At the HSE06+SOC level, an In0.8125Al0.1875As0.1875P0.8125/In0.875Ga0.125As0.9375P0.0625 heterostructure, coherently strained to (001)-oriented InP shows a barrier height for electrons going from the first layer to the second layer of -0.592 eV, a barrier height for holes going from the first layer to the second layer of -0.502 eV, a calculated E_g(first layer) of 1.52 eV and a calculated E_g(second layer) of 0.426 eV.

At the HSE06+SOC level, a SiGe (Ge fraction 0.5)/germanium heterostructure, coherently strained to (110)-oriented Ge shows a barrier height for electrons going from the first layer to the second layer of 0.137 eV, a barrier height for holes going from the first layer to the second layer of -0.295 eV, a calculated E_g(first layer) of 0.874 eV and a calculated E_g(second layer) of 0.716 eV.

According to r²SCAN+rVV10, Pnma SrV2O6(001) on Fm-3m ZrO2(111), fit 2 has a work of separation W_sep of 1.13 J/m2, a shortest nearest-neighbour distance across the interface of 2.15 Å and an interface dipole barrier of -0.168 eV.

At the r²SCAN+rVV10 level, the indium phosphide (110) [F-43m]/lutetium oxide (110) [Ia-3] interface shows a work of separation W_sep of 0.744 J/m2, a shortest nearest-neighbour distance across the interface of 2.20 Å and an interface dipole barrier of 1.48 eV.